DFT results

Compound; Symmetry; Case; Functional; Remark; Result
monoclinic Ag2Al; Cm; neutral aluminum vacancy (site 1 of 2), 36-atom cell, Al-rich; LDA; doubtful: it includes the strain energy of another functional's geometry; ΔEf 1.48 eV
tetragonal Rb2PoCl6(101); I4/m; 11.9 Å film; BEEF-vdW; doubtful: it includes the strain energy of another functional's geometry; γ_surf 0.12 J m⁻²
L12 UPb3; -; neutral uranium vacancy, 32-atom cell; PBEsol; not the ground state; "density of states N(E) averaged over approximately EF ± 0.4 eV 1.873 states/eV per atom; spin polarisation near the Fermi level 62.34 %; total spin moment ms of the cell 17.79 μB; maximum site-projected spin moment 2.412 μB"
tetragonal TaNb14Sn; P4/mmm; -; vdW-DF2; -; density of states N(E) averaged over approximately EF ± 0.4 eV 1.167 states/eV per atom
trigonal RuCo2Ag(11-20); P3m1; 5.3 Å film; LDA; -; "density of states N(E) averaged over approximately EF ± 0.2 eV 1.375 states/eV per atom; spin polarisation near the Fermi level -30.85 %; maximum site-projected spin moment 1.852 μB"
tetragonal Ti8Ta(110); I4/mmm; 6.1 Å film; HSEsol; doubtful: it includes the strain energy of another functional's geometry; γ_surf 1.84 J m⁻²
tetragonal HfO2; P42/nmc; cobalt on the hafnium site, 25% Co; HISS; -; "calculated highest occupied to lowest unoccupied eigenvalue gap 3.015 eV; total spin moment ms of the cell 5 μB; maximum site-projected spin moment 3.344 μB"
cubic HfMn4Ga; F-43m; neutral hafnium vacancy, 24-atom cell, from the pure elements; HSE06; doubtful: it includes the strain energy of another functional's geometry; ΔEf 2.20 eV
monoclinic CuAlTe2; Pm; nanosheet, 1 layer; r²SCAN+D3(BJ)+SOC; -; energy of cleavage 0.32 J m⁻²
triclinic ordered Mg0.8Zn0.2In(100); P-1; 10.1 Å film; r2SCAN; -; γ_surf 0.58 J m⁻²
tetragonal FeRhCu2(100); I-4m2; 5.5 Å film; r2SCAN; -; "density of states N(E) averaged over approximately EF ± 0.2 eV 0.659 states/eV per atom; spin polarisation near the Fermi level -54.37 %; maximum site-projected spin moment 3.436 μB"
tetragonal Fr2AsCl5; I4mm; tellurium on the chlorine site (site 2 of 2), 1 in 20; HSE06; -; "lattice parameter a 7.976 Å; c-axis lattice parameter 9.866 Å; mean separation between the doped site and its nearest neighbour (NN) 2.632 Å; per-atom volume change ΔV/V0 2.432 %"
tetragonal Ba2GeTe2F2; P-4m2; neutral barium vacancy, 28-atom cell; CAM-B3LYP+SOC; -; "calculated maximum bandgap in the neighbourhood of the Fermi energy 1.635 eV; calculated highest occupied to lowest unoccupied eigenvalue gap 1.635 eV"
triclinic Au3Ag7; P-1; platinum on the gold site (next to 10 Ag and 2 Au), 1 in 9; GAM; doubtful; density of states N(E) averaged over approximately EF ± 0.4 eV 0.249 states/eV per atom
tetragonal ScZrTaO6; P42nm; neutral tantalum vacancy, 36-atom cell, from the pure elements; r2SCAN; -; ΔEf 18.89 eV
rhombohedral SrLa2Rh9; R-3m; neutral rhodium vacancy (site 3 of 3), 36-atom cell, from the pure elements; r²SCAN+D3(BJ)-ATM+SOC; doubtful: it includes the strain energy of another functional's geometry; ΔEf 1.75 eV
triclinic CuPbAsO4(010); P-1; 11.4 Å film; PBEsol; -; VBM depth below vacuum 5.67 eV
orthorhombic Ir5AuZn6; Immm; -; EV93; -; density of states N(E) averaged over approximately EF ± 0.4 eV 0.524 states/eV per atom
Mo4SeS2Te5; Cm; -; r²SCAN+rVV10; doubtful: two programs disagree under rev-vdW-DF2; lattice parameter a 28.04 Å
tetragonal Cs2InF5; P4/mmm; neutral fluorine vacancy (5-fold site), 32-atom cell; evGW0@r²SCAN; -; "calculated maximum bandgap in the neighbourhood of the Fermi energy 4.114 eV; calculated highest occupied to lowest unoccupied eigenvalue gap 4.029 eV"
cubic TiMo2Al(110); F-43m; 11.0 Å film; HSE06; -; calculated electronic band gap 0.00 eV
monoclinic Mo5Ag(100); P2/m; 5.3 Å film; PBEsol; -; density of states N(E) averaged over approximately EF ± 0.2 eV 0.847 states/eV per atom
AlB2N3; Pm; Sb substituting for N (site 4 of 6), 1 in 36; HSE06; doubtful: it includes the strain energy of another functional's geometry; energy of substitution 10.09 eV
CaAg11Zn; P-1; neutral Zn-on-Ag antisite (next to 12 Ag, 1 Ca and 1 Zn), 26-atom cell, from the pure elements; PBEsol; -; ΔEf 0.02 eV